When C4H6NiO6 (P21/c) is calculated with r2SCAN+U+rVV10 shifted to the HSE06 gap, the long-wavelength refractive index is 1.64, the electronic dielectric constant is 2.68, the index of refraction at 589 nm is 1.65, the optical anisotropy Δn in the long-wavelength limit is 0.047, the Δn at 589 nm is 0.051 and the constringence is 56. When Al2TeO6 (P42/mnm) is calculated with r2SCAN shifted to the HSE06 gap, the long-wavelength refractive index is 1.84, the electronic dielectric constant is 3.38, the index of refraction at 589 nm is 1.86, the optical anisotropy Δn in the long-wavelength limit is 0.078, the Δn at 589 nm is 0.078 and the constringence is 53. When C3H7ClFN (P2_1/c) is calculated with r2SCAN+rVV10 shifted to the HSE06 gap, the long-wavelength refractive index is 1.62, the electronic dielectric constant is 2.63, the index of refraction at 589 nm is 1.64, the optical anisotropy Δn in the long-wavelength limit is 0.040, the Δn at 589 nm is 0.042 and the constringence is 59. We ran r2SCAN shifted to the HSE06 gap on K2Li12Te7 (P-3) and found that its long-wavelength refractive index is 2.25, its electronic dielectric constant is 5.07, its index of refraction at 589 nm is 2.39, its optical anisotropy Δn in the long-wavelength limit is 0.001, its Δn at 589 nm is 0.000 and its constringence is 12. We ran r2SCAN+rVV10 shifted to the HSE06 gap on Sn2P2O7 (P-1) and found that its long-wavelength refractive index is 1.83, its electronic dielectric constant is 3.36, its index of refraction at 589 nm is 1.88, its optical anisotropy Δn in the long-wavelength limit is 0.086, its Δn at 589 nm is 0.107 and its constringence is 26. We ran r2SCAN shifted to the HSE06 gap on titanium(IV) pyrophosphate (P2_1/c) and found that its long-wavelength refractive index is 1.77, its electronic dielectric constant is 3.15, its index of refraction at 589 nm is 1.82, its optical anisotropy Δn in the long-wavelength limit is 0.040, its Δn at 589 nm is 0.047 and its constringence is 25. We ran r2SCAN+rVV10 shifted to the HSE06 gap on Rb4ZnBi2 (R-3m) and found that its long-wavelength refractive index is 2.47, its electronic dielectric constant is 6.09, its index of refraction at 589 nm is 3.22, its optical anisotropy Δn in the long-wavelength limit is 0.590, its Δn at 589 nm is 1.567 and its threshold energy for direct absorption of 1 per micrometer is 1.58 eV. When K2MnSnF6 (R-3) is calculated with r2SCAN+U shifted to the HSE06 gap, the long-wavelength refractive index is 1.62, the electronic dielectric constant is 2.62, the index of refraction at 589 nm is 1.65, the optical anisotropy Δn in the long-wavelength limit is 0.004, the Δn at 589 nm is 0.011 and the constringence is 24.